Simulation summary

crystal; symmetry; functional; nearest neighbours (In–P) [Å]; nearest neighbours (Ba–P) [Å]
barium indium phosphide (Ba3InP3); Pnma, no. 62; r2SCAN+rVV10; 2.57; 3.15